First-principles data

r2SCAN ΔSCF on r2SCAN+rVV10 geometries run on α-quartz SiO2(0001) with 9.7 geminal silanols per nm², surface Si atom (bonded to 3 O, and to O of the adsorbate; 1.0 Å below the adsorbate-free surface's top heavy atom) beside reacted HCHO (turned into CH3O2 (with OH from the slab, on Si)), coverage 0.70 per nm² (remark: its lab check passed, but had no case like this; other products may be lower) finished: Si 2p3/2 BE (vs. E_vac of the adsorbate-free surface, one-point calibration to experiment) = 108.64 eV, Si 2p3/2 core-level shift with respect to the substrate line = -0.05 eV, initial-state part of BE(Si 2p3/2) − BE(substrate Si 2p3/2) = -0.15 eV, core-hole screening contribution to the Si 2p3/2 BE shift relative to the substrate signal = 0.10 eV
r2SCAN ΔSCF on r2SCAN+rVV10 geometries run on 2×1-reconstructed Si(100) slab with both atoms of every dimer singly H-terminated, Si atom (in C6H15O3Si; bonded to 3 O, and to Si of the surface) of the adsorbed product of the step Si-H* + Si(OEt)4 → Si-Si(OEt)3* + EtOH, coverage = 0.85/nm2 (remark: its lab check passed, but had no case like this; the product may have lower forms) finished: Si 2p3/2 BE (vs. E_vac of the adsorbate-free surface, one-point calibration to experiment) = 105.98 eV, Si 2p3/2 core-level shift with respect to the substrate line = 2.13 eV, initial-state part of BE(Si 2p3/2) − BE(substrate Si 2p3/2) = 0.73 eV, core-hole screening contribution to the Si 2p3/2 BE shift relative to the substrate signal = 1.40 eV